Calculated properties

* H2O adsorbed on Mo(110) precovered with 2.3 (Cp) per nm², 1.75 nm² cell: rev-vdW-DF2 minimum adsorbate–surface O–Mo distance 2.38 Å, d_O–H of the adsorbed species 0.99 Å